Calculated properties

According to AM05, ordered Cs₀.₅K₀.₅VN₂ [F-43m] (remark: doubtful: it includes the strain energy of another functional's geometry) has an E_f of -0.8 eV/atom.
At the PBEsol level, ordered CsSn₀.₅Ge₀.₅I₃ [Fm-3m] (superlattice period 1 + 1) shows a D_calc of 4.712 g cm⁻³, an average nearest-neighbor distance of 3.200 Å, a unit-cell parameter a of 11.98 Å, an avg. distance from Ge to its 3 NNs of 2.924 Å and an avg. distance from Sn to its 3 NNs of 3.064 Å.
According to r2SCAN, ordered Sr₀.₅Ca₀.₅GeN [P2₁/m] (superlattice period 2 + 2) has an incompressibility of 78 GPa.
According to r²SCAN+D3(BJ), a two-dimensional (2D) nanosheet of ordered GaTe₀.₅Se₀.₅ (bilayer, parallel stacking, Se above a hollow site) (remark: doubtful) has a conduction band minimum below the vacuum level of 3.7 eV.